{"compound": "CuHg₂GaTe₂S₂", "space_group": "C2, #5", "method": "LAK", "remark": "doubtful: it includes the strain energy of another functional's geometry", "E_mix (ref. CuHg₂GaTe₄ and CuHg₂GaS₄, both I4̄2m) [meV atom⁻¹]": 21.48}